Task: estimate the DFT (r2SCAN) result for HfTiCr₂Ge₂ in P-62m.
Answer: shear modulus 91 GPa and Young's modulus 220 GPa

Q: What does r2SCAN+U+rVV10 give for AuVCl₆ in P-1?
A: The density is 3.52 g/cm³ and the energy above competing phases is 56 meV/atom.

Q: What does r2SCAN+rVV10 give for SmAlSF₄ in C2/m?
A: The density is 4.43 g/cm³ and the energy above competing phases is 175 meV/atom.

Q: What does r2SCAN+U give for CuCoF3 in Pmma?
A: The computed band gap is 1.71 eV.